## CdMn4Se4Te (Cm)
r²SCAN results
remark: not the ground state
net spin moment: 2.00 Bohr magnetons per atom

## Ti2MoAl5 (Pmmm)
GGA-PBEsol results
bulk modulus B0: 130 GPa